{"compound": "H3PO4-mediated Hf–O bond scission in the HfO2 model cluster Hf(OH)3-OHf(OH)3 in water", "system": "2 further explicit waters, etchant at 1 mol/L, a path on which the metal first binds the new group", "method": "r2SCAN-D4/SMD//B3LYP-D4", "remark": "this method missed its lab check; includes the metal's uptake of water; the metal may hold too few waters; forms with a further bridge, which can be much lower, were left out", "Gibbs energy of I4 with respect to the separated reactants at 25 °C, intact-bond species with a new non-water group on the metal [kJ mol⁻¹]": -147.1, "G(TS5, Hf–O cleavage) − G(separated reactants) at 25 °C [kJ mol⁻¹]": -100.7, "Gibbs free energy of the product complex relative to the separated reactants at 25 °C [kJ mol⁻¹]": -106.7}